Computed values

At the AM05 level, Rb2NbBr6 (Fm-3m) shows a Voigt-Reuss-Hill Poisson ratio ν_VRH of 0.277, a polycrystalline longitudinal sound velocity of 2.061 km/s, a polycrystalline transverse sound velocity of 1.145 km/s and a Debye characteristic temperature from elastic data of 117.7 K.
According to r2SCAN, Re5Fe (Cmmm, #65) (using the Mn5Fe cell parameters) has a Voigt-Reuss-Hill Poisson ratio ν_VRH of 0.321, a polycrystalline longitudinal sound velocity of 6.139 km/s, a polycrystalline transverse sound velocity of 3.155 km/s and a Debye characteristic temperature from elastic data of 447.8 K.
According to PBEsol, Mn5Fe (Cmmm) (remark: doubtful) has a Voigt-Reuss-Hill Poisson ratio ν_VRH of 0.237, a polycrystalline longitudinal sound velocity of 6.543 km/s, a polycrystalline transverse sound velocity of 3.840 km/s and a Debye characteristic temperature from elastic data of 577.4 K.
At the HSE06 level, ScRu2 (Fd-3m, #227) shows a Voigt-Reuss-Hill Poisson ratio ν_VRH of 0.401, a polycrystalline longitudinal sound velocity of 5.616 km/s, a polycrystalline transverse sound velocity of 2.283 km/s and a Debye characteristic temperature from elastic data of 305.7 K.
According to PBEsol, PbPtO3 (Cmcm, #63) (remark: doubtful: two programs disagree under PBEsol) has a Voigt-Reuss-Hill Poisson ratio ν_VRH of 0.331 and a polycrystalline longitudinal sound velocity of 4.090 km/s.
At the r2SCAN level, MnCoGe (I4mm, #107) (remark: doubtful: it relaxed to a cell whose proportions differ from the given one's by over 8%) shows a Voigt-Reuss-Hill Poisson ratio ν_VRH of 0.336, a polycrystalline longitudinal sound velocity of 4.580 km/s, a polycrystalline transverse sound velocity of 2.278 km/s and a Debye characteristic temperature from elastic data of 322.1 K.
According to BEEF-vdW, Li9NTe3 (Pm-3m) has a Voigt-Reuss-Hill Poisson ratio ν_VRH of 0.199, a polycrystalline longitudinal sound velocity of 4.636 km/s, a polycrystalline transverse sound velocity of 2.841 km/s and a Debye characteristic temperature from elastic data of 360.4 K.
According to r2SCAN, Ag9NTe3 (Pm-3m) has a Voigt-Reuss-Hill Poisson ratio ν_VRH of 0.429, a polycrystalline longitudinal sound velocity of 3.145 km/s, a polycrystalline transverse sound velocity of 1.108 km/s and a Debye characteristic temperature from elastic data of 135.8 K.
According to PBEsol, TaAgCu4 (F-43m, #216) has a Voigt-Reuss-Hill Poisson ratio ν_VRH of 0.297, a polycrystalline longitudinal sound velocity of 5.114 km/s, a polycrystalline transverse sound velocity of 2.750 km/s and a Debye characteristic temperature from elastic data of 388.9 K.
According to r2SCAN, V7Ge (Pm-3, #200) has a Voigt-Reuss-Hill Poisson ratio ν_VRH of 0.294, a polycrystalline longitudinal sound velocity of 6.882 km/s, a polycrystalline transverse sound velocity of 3.716 km/s and a Debye characteristic temperature from elastic data of 521.0 K.
At the optB88-vdW level, half-Heusler LiInSn shows a Voigt-Reuss-Hill Poisson ratio ν_VRH of 0.237, a polycrystalline longitudinal sound velocity of 3.446 km/s, a polycrystalline transverse sound velocity of 2.024 km/s and a Debye characteristic temperature from elastic data of 223.0 K.
According to PBEsol, Hf4GaS8 (F-43m, #216) has a Voigt-Reuss-Hill Poisson ratio ν_VRH of 0.289, a polycrystalline longitudinal sound velocity of 3.629 km/s, a polycrystalline transverse sound velocity of 1.978 km/s and a Debye characteristic temperature from elastic data of 239.1 K.
According to HSE06, YGaCl6 (Fm-3m, #225) has a Voigt-Reuss-Hill Poisson ratio ν_VRH of 0.297, a polycrystalline longitudinal sound velocity of 5.372 km/s, a polycrystalline transverse sound velocity of 2.888 km/s and a Debye characteristic temperature from elastic data of 305.6 K.
According to HSE06, Cs2NaFeF6 (Fm-3m, #225) has a Voigt-Reuss-Hill Poisson ratio ν_VRH of 0.292, a polycrystalline longitudinal sound velocity of 3.684 km/s, a polycrystalline transverse sound velocity of 1.996 km/s and a Debye characteristic temperature from elastic data of 257.7 K.
According to r2SCAN, ZnNi3S4 (P-43m, #215) has a Voigt-Reuss-Hill Poisson ratio ν_VRH of 0.286, a polycrystalline longitudinal sound velocity of 4.335 km/s, a polycrystalline transverse sound velocity of 2.373 km/s and a Debye characteristic temperature from elastic data of 308.8 K.
According to SOGGA, Fe3As (Pm-3n, #223) has a Voigt-Reuss-Hill Poisson ratio ν_VRH of 0.300, a polycrystalline longitudinal sound velocity of 6.108 km/s, a polycrystalline transverse sound velocity of 3.268 km/s and a Debye characteristic temperature from elastic data of 480.8 K.